Calculations on MgSc2SiSe6 in R-3 with OFR2 yield an effective mass of electrons of 1.25 m0.